DFT results

Calculations on a surface As atom (bonded to H and 3 Ga; 1.6 Å below the surface's top heavy atom; one of 6 alike) of GaAs(110) slab with each top Ga terminated by a single OH and each top As by a single H with r2SCAN ΔSCF on r2SCAN+rVV10 geometries (remark: its lab check passed, but had no case like this; the surface is metastable, as it has a lower form) yield a core-level As 3d5/2 binding-energy shift (relative to the substrate's own line) of 0.53 eV, an initial-state part of the As 3d5/2 shift (relative to the substrate's own line) of 0.15 eV and a final-state (screening) part of the As 3d5/2 shift (relative to the substrate's own line) of 0.38 eV.
With HSE06 on r2SCAN geometries, we obtain for an H atom (neighbours Ga at 1.54 Å (which has 3 O); nearest O at 2.35 and 2.64 Å; H at 2.21 Å) at an O vacancy holding two H (charge 0; as two H on metals; the missing O was bonded to 1 In and 2 Ga; nearest metals Ga at 1.9 Å, Ga at 2.0 Å, In at 2.2 Å, In at 3.5 Å and Ga at 3.7 Å) in a-InGaO (In:Ga = 1:1) (remark: such values missed their lab check, which had only other elements; a learned potential made the glass) a quadrupole coupling C_Q of ²H of 0.087 MHz and a field-gradient asymmetry η of 0.14.
With ωB97M-V//r2SCAN+rVV10, we obtain for the reaction N-H* + MoO2Cl2 → N-MoO2Cl* + HCl on NH2/NH3-terminated AlN(0001), with NH2 on 3/4 and NH3 on 1/4 of the topmost Al atoms (1.00 nm² of surface per supercell) (remark: r2SCAN+rVV10 missed its lab check on barriers; a higher saddle may lie on the way; a lower path may exist; includes a surface proton's move; other bonds change too; the polar slab has an unscreened field; the saddle may be that of another motion) an activation barrier (from the adsorbed state) of 0.63 eV.
With r2SCAN + a Boltzmann size-effect model, we obtain for B19 MoIr (Pmma) ((011) top surface, current along [100], single crystal with fully diffuse surfaces) (remark: not checked against measurements; its bulk resistivity comes from a calculation that missed its lab check; the phonons aren't converged) a square-wire resistivity at 295 K (5 nm wide) of 22.7 μΩ cm, a square-wire resistivity at 295 K (10 nm wide) of 17.2 μΩ cm and a square-wire resistivity at 295 K (20 nm wide) of 14.2 μΩ cm.